DFT results

monoclinic Sc6Ru5Fe [C2/m], point defect Pd_Ru (site 1 of 3), substituted fraction x = 1/10 | r²SCAN | ΔE_sub: -1.12 eV
WAl4 [Cm], Sn substituting for W (11-fold site), 1 in 6 | PBEsol | ΔE_sub: 2.10 eV
Ag4CdGe2S7 [Cc], Sn substituting for Ge (site 2 of 2), 1 in 4 | LDA (remark: doubtful: it includes the strain energy of another functional's geometry) | ΔE_sub: 0.12 eV
B2 GaCo [Pm-3m, No. 221], Na atom occupying a Co lattice site, 1 in 16 | r²SCAN (remark: doubtful: the cells may be in different spin or electronic states, so their differences needn't come from the stated change) | ΔE_sub: 1.53 eV
monoclinic Ti3B4 [C2/m], point defect Na_Ti (7-fold site), substituted fraction x = 1/15 | PET-OMAD-S (machine-learned potential) | ΔE_sub: 4.72 eV
monoclinic Sn3Ge13 [Cm], point defect Sb_Sn (site 1 of 3), substituted fraction x = 1/6 | AM05 (remark: doubtful: it includes the strain energy of another functional's geometry) | ΔE_sub: 0.13 eV
rhombohedral americium antimonide [R-3m], point defect Ga_Sb, substituted fraction x = 1/14 | MS-PBEl (remark: doubtful: it includes the strain energy of another functional's geometry) | ΔE_sub: 1.73 eV
rhombohedral Li3CuCl4 [R3m], point defect Br_Cl (site 4 of 4), substituted fraction x = 1/16 | PBEsol | ΔE_sub: 0.44 eV
SrO2 [Cmcm], La substituting for Sr, 1 in 12 | r2SCAN+D3(BJ) | ΔE_sub: -1.90 eV
Cs2SrCdAs2 [P-4m2], P substituting for As, 1 in 16 | PBEsol | ΔE_sub: 0.21 eV
TiRuIrSn [I-4m2], Al substituting for Sn, 1 in 8 | AM05 (remark: doubtful: it includes the strain energy of another functional's geometry) | ΔE_sub: -1.14 eV
tetragonal Cd3HgTe4 [I-42m], point defect Sb_Cd (site 2 of 2), substituted fraction x = 1/15 | r2SCAN+D3(BJ)-ATM (remark: doubtful) | ΔE_sub: 2.62 eV